Simulation summary

compound, space group, case, method, surface energy [J/m²]
Mg₂Rh₃Si, Cmmm, (131) face, r2SCAN meta-GGA, 1.81
La₂Ir₃Ge₅, Ibam, (101) face, r2SCAN meta-GGA, 1.15
V2RuGe, Ama2, (011) surface, r2SCAN meta-GGA, 2.25
SnNb₂(CP₃O₁₂)(PO₄)₃, R3, (011̄5) face, r2SCAN meta-GGA, 0.85
Cs₂SnSe₃, C2/m, (112̄) face, r2SCAN+rVV10, 0.26
Ti₂MoIr, Fm3̄m, (221) face, r2SCAN meta-GGA, 2.91
LiHf₃N₄, Pm3̄m, (100) face, r2SCAN meta-GGA, 1.49
Ti₄GeSi₃, P2₁/m, (011) face, GGA-PBEsol, 2.06